## Ti2CoPd (P4/mmm), substitutional Ta on the Ti site, 1 in every 16 substituted
DFT (r2SCAN) results
remark: doubtful
substitution energy E_sub: 0.53 eV

## KLiZnO2 (C2/m), substitutional Cd on the Zn site, 1 in every 6 substituted
r2SCAN+rVV10 results
substitution energy E_sub: 1.27 eV

## Ce2Si7 (Cmmm), substitutional In on the Si site (4-fold site), 1 in every 28 substituted
hybrid DFT (HSE06) results
remark: doubtful: it includes the strain energy of another functional's geometry
substitution energy E_sub: 1.07 eV

## Na4UO5 (I4/m), substitutional vanadium on the U site, 1 in every 4 substituted
DFT (PBEsol) results
remark: doubtful
substitution energy E_sub: 5.57 eV

## Hf2V3Fe (R-3m), substitutional Sc on the Hf site, 1 in every 8 substituted
SOGGA results
substitution energy E_sub: 0.77 eV

## NbRh (Pmma), substitutional In on the Rh site (site 1 of 2), 1 in every 12 substituted
r2SCAN+rVV10 results
substitution energy E_sub: 1.11 eV

## TiIrCoAl (F-43m), Ni substituting for Ir, 1 in 8
DFT (r2SCAN) results
substitution energy E_sub: 1.19 eV

## CsLiMnTe2 (I-4m2), substitutional Cu on the Mn site, 1 in every 5 substituted
hybrid DFT (HSE06) results
remark: not the ground state; doubtful: it includes the strain energy of another functional's geometry
substitution energy E_sub: 1.93 eV

## ZnTe (P6_422), substitutional Sn on the Zn site, 1 in every 12 substituted
DFT (r2SCAN) results
substitution energy E_sub: 1.19 eV

## TaS2 (R-3m), Na substituting for Ta, 1 in 8
HSE06+D3(BJ) results
substitution energy E_sub: 2.65 eV

## Rb2Cu2ZrS4 (P-1), substitutional Sr on the Rb site, 1 in every 6 substituted
hybrid DFT (HSE06) results
remark: doubtful: it includes the strain energy of another functional's geometry
substitution energy E_sub: -0.58 eV

## Sn5Ge8C (Cm), substitutional Pb on the Sn site (site 5 of 5), 1 in every 15 substituted
DFT-LDA results
remark: doubtful: it includes the strain energy of another functional's geometry
substitution energy E_sub: 0.48 eV

## Ti5Al2N3 (R-3m), Hf substituting for Ti (site 2 of 3), 1 in 20
r2SCAN+rVV10 results
substitution energy E_sub: 0.47 eV

## Ta3Nb4 (I4/mmm), substitutional W on the Ta site (site 1 of 2), 1 in every 15 substituted
r2SCAN+SOC results
remark: doubtful: it includes the strain energy of another functional's geometry
substitution energy E_sub: -0.04 eV

## monoclinic YNbO4, substitutional Cd on the Nb site, 1 in every 4 substituted
DFT (PBEsol) results
remark: doubtful: the cell isn't fully relaxed
substitution energy E_sub: 11.59 eV

## HfSn4SSe9, P substituting for Se (site 2 of 9) in a sheet, 1 in 18
SevenNet-0 (machine-learned potential) results
substitution energy E_sub: 1.15 eV